r2SCAN+rVV10 gives YBiTe3 in #160 a density of 6.55 g/cm³, an energy above competing phases of 26 meV/atom and a cohesive energy of 3.83 eV/atom. When YBiTe3 (Bi2Te2S type, R-3m) is measured, the density is 6.78 g/cm³ (directly measured density). r2SCAN's bands fitted to HSE06's (with spin-orbit coupling) predicts that Mg5Te4S in I-4 (temperature: 600, bands: hse06, doping: 20) has a band gap of the bands used, in HSE06 with spin-orbit coupling, negative for an overlap of 3.05 eV. r2SCAN+rVV10 predicts that Mg2CdO3 in I4/mmm has a magnetic moment of 0.00 μB/atom. r2SCAN meta-GGA gives Mo3S3Br in #148 a density of 5.53 g/cm³, an energy above competing phases of 11 meV/atom, a cohesive energy of 4.68 eV/atom and a states at Fermi level of 0.63 per eV per atom. HSE06 hybrid DFT gives IrVO5 in C2/c a calculated band gap of 1.25 eV. r2SCAN meta-GGA gives DyZr3Ir2 in Fd-3m a density of 10.62 g/cm³, an energy above competing phases of 165 meV/atom and a states at Fermi level of 0.97 per eV per atom. linear response in r2SCAN gives Sc3GeS2 in Immm an electron-phonon coupling λ of 0.24. r2SCAN meta-GGA predicts that HfIn4C4 in P-3m1 has a magnetic moment of 0.00 μB/atom. r2SCAN meta-GGA predicts that the Ni2Ga (0001) surface in #194 (non-spin-polarized) (remark: perhaps lowered by a distortion) has a surface energy of 1.76 J/m2. r2SCAN meta-GGA gives SrNb7O9 in P4/mmm a phonon-limited resistivity at 300 K along the best direction in r2SCAN, with any correction for spin-orbit coupling of 31.70 μΩ cm. r2SCAN meta-GGA predicts that the ScTi9N9 (-121) surface in #2 has a surface energy of 1.56 J/m2. r2SCAN meta-GGA predicts that RbK2TbV2O8 in #164 (remark: without LO-TO splitting) has a highest zone-center phonon of 955 cm-1. r2SCAN meta-GGA gives Ta4C2N in #166 a shear modulus of 168 GPa and a Young's modulus of 423 GPa. r2SCAN meta-GGA gives Y6RuSe5 in #12 a depth of absorption at 30.4 nm by TDDFT of 19.8 nm, a depth of absorption at 58.4 nm by TDDFT of 27.5 nm, a reflectance at 30.4 nm by TDDFT of 1.19 % and a reflectance at 58.4 nm by TDDFT of 2.42 %. derived from displacements and Berry phases for the dielectric response (r2SCAN+U) predicts that LiNi2H3P4O14 in #9 has a mean frequency of the polar vibrations of 311 cm⁻¹. perturbation theory (r2SCAN) gives beta-NaFeO2-type CdGeN2 an electronic permittivity, as AMSET was given it of 6.1. r2SCAN meta-GGA gives B2CS in #122 a magnetic moment of 0.00 μB/atom. HSE06 hybrid DFT predicts that TaBr4Cl in #2 has a calculated least direct gap of 3.17 eV. r2SCAN meta-GGA predicts that LiSi2N3 in #36 has a lattice thermal conductivity along a at 300 K by the Boltzmann equation in r2SCAN of 50.34 W/(m K), a lattice thermal conductivity along b at 300 K by the Boltzmann equation in r2SCAN of 70.14 W/(m K), a lattice thermal conductivity along c at 300 K by the Boltzmann equation in r2SCAN of 66.58 W/(m K), a free path beyond which half of the heat is carried at 300 K by the Boltzmann equation in r2SCAN of 138.2 nm, a mean lattice thermal conductivity with one isotope of each element at 300 K by the Boltzmann equation in r2SCAN of 65.44 W/(m K) and a share of the heat-carrying phonons' scattering that is by four-phonon collisions at 300 K by the Boltzmann equation in r2SCAN of 7.0 %. r2SCAN meta-GGA gives Ti2V2C3 in #12 a magnetic moment of 0.00 μB/atom. r2SCAN meta-GGA gives RbBePO4 in Pna21 a formation energy of -2.70 eV/atom. HSE06+D3 predicts that Mg2Al2S5 in #164 has a lattice thermal conductivity along a at 300 K by the Boltzmann equation in HSE06 of 16.81 W/(m K), a lattice thermal conductivity along b at 300 K by the Boltzmann equation in HSE06 of 16.81 W/(m K), a lattice thermal conductivity along c at 300 K by the Boltzmann equation in HSE06 of 2.20 W/(m K), a share of the heat-carrying phonons' scattering that is by four-phonon collisions at 300 K by the Boltzmann equation in HSE06 of 6.0 %, a lattice thermal conductivity in its best direction at 300 K by the Boltzmann equation in HSE06 of 16.81 W/(m K) and a free path beyond which half of the heat is carried at 300 K by the Boltzmann equation in HSE06 of 32.5 nm. r2SCAN meta-GGA gives the Nb3Ga2 (110) surface in #127 a surface energy of 2.65 J/m2. HSE06+D3 gives Bi4MgTe7 in P-3m1 a formation energy of -0.38 eV/atom. phonons at Γ and the response to a field (r2SCAN+rVV10) gives Li3N in #194 a static permittivity, as AMSET was given it of 12.1 and a polar phonon's effective energy of 76 meV. r2SCAN+rVV10 predicts that BaCa2P2 in #164 has a density of 3.04 g/cm³, an energy above competing phases of -37 meV/atom and a cohesive energy of 4.11 eV/atom. r2SCAN meta-GGA gives YPd5Al2 in I4/mmm a spin polarisation of the current, negative for the minority spin of 0.00 %, a lowest plasma frequency of any direction of 3.18 eV, a highest plasma frequency of any direction of 4.47 eV, a resistivity times mean free path of 21.0 10⁻¹⁶ Ω m², a resistivity times mean free path, along the best axis of 17.5 10⁻¹⁶ Ω m² and a resistivity times mean free path, along the worst axis of 35.4 10⁻¹⁶ Ω m². HSE06 hybrid DFT gives CaBiTaO5 in #61 a calculated least direct gap of 4.38 eV, a density of 7.35 g/cm³ and an energy above competing phases of 22 meV/atom. r2SCAN+rVV10 gives Bi10Te3 in #166 a shear modulus of 19 GPa and a Young's modulus of 47 GPa. AMSET without the carriers' screening of phonons (r2SCAN's bands fitted to HSE06's, with spin-orbit coupling) predicts that rutile-type SiO2 has a share of polar phonons in the pure crystal's scattering of electrons at 900 K of 91 %, a ratio of the best axis's peak power factor with electrons at 900 K by AMSET to the worst axis's at that doping of 1.4, a peak power factor with electrons at 900 K by AMSET along the best axis of 2.5 μW/(cm K²), a conductivity with 10¹⁹ electrons per cm³ at 900 K by AMSET of 18 S/cm and a mobility with 10¹⁹ electrons per cm³ at 900 K by AMSET of 11 cm²/(V s). the RPA on formation and cohesion (on r2SCAN's orbitals) predicts that SrAg2 in #74 has a formation energy by the RPA of -0.25 eV per atom and a cohesive energy by the RPA of 2.59 eV per atom. r2SCAN meta-GGA predicts that ScVB4 in P6/mmm has a spin polarisation of the current, negative for the minority spin of 0.00 %, a lowest plasma frequency of any direction of 2.87 eV, a highest plasma frequency of any direction of 4.27 eV, a resistivity times mean free path of 17.1 10⁻¹⁶ Ω m², a resistivity times mean free path, along the best axis of 13.8 10⁻¹⁶ Ω m² and a resistivity times mean free path, along the worst axis of 32.6 10⁻¹⁶ Ω m².